First-principles data

With GGA-PBEsol, we obtain for the band of the Hf-O stretch of OH bonded to Hf and In (one mode per cell) at the reacting site after the step Hf-O-H* + InMe3 → Hf-O-InMe2* + CH4 (earlier: HfCl4 binds at O-H and loses Cl as HCl, then H2O replaces the grafted group's Cl with OH, releasing HCl (three times)) on α-cristobalite SiO2(101) with a single-silanol density of 4.9 nm⁻² (slab model with a cell area of 1.6 nm²) (remark: such values missed their lab check in r2SCAN+rVV10; noisy force constants; the product may have lower forms) an ω_harm of 550 cm^-1.